* zincite (zinc(II) oxide), zinc vacancy adjacent to zinc-site silver, charge 0, spin 1/2, about Cs symmetry, nucleus: Zn with 4 O at 1.94 to 2.01 Å, 2.01 Å from the atom with the most spin, mean of 2 alike: r²SCAN on HSE06 geometries quadrupole coupling eQVzz/h of ⁶⁷Zn 16.2 MHz, net spin on the atom (in its Voronoi cell) 0.008 electrons
* α-aluminium oxide, aluminum-site zinc adjacent to aluminum-site zinc, charge -1, spin 1/2, about C1 symmetry, nucleus: Zn with 6 O at 1.93 to 2.16 Å, part of the defect, 1.96 Å from the atom with the most spin: PBEsol on HSE06 geometries (remark: HSE06, which gave the structure, may spread the hole too far) quadrupole coupling eQVzz/h of ⁶⁷Zn 18.6 MHz, net spin on the atom (in its Voronoi cell) 0.070 electrons
* wurtzite AlN (P63mc), Si on Al's site next to Zn on Al's site, charge +1, spin 1/2, about C1 symmetry, nucleus: Zn with 4 N at 1.95 to 2.22 Å, part of the defect, 2.22 Å from the atom with the most spin: PBEsol on HSE06 geometries quadrupole coupling eQVzz/h of ⁶⁷Zn 44.7 MHz, net spin on the atom (in its Voronoi cell) 0.059 electrons
* monoclinic gallia, gallium-site zinc adjacent to gallium-site iron, charge 0, spin 2, on the Ga site with 4 O at a mean 1.84 Å and the Ga site with 6 O at a mean 2.00 Å, about C1 symmetry, nucleus: Zn with 4 O at 1.90 to 2.03 Å, part of the defect, 3.37 Å from the atom with the most spin: PBEsol on HSE06 geometries quadrupole coupling eQVzz/h of ⁶⁷Zn 22.8 MHz, net spin on the atom (in its Voronoi cell) 0.016 electrons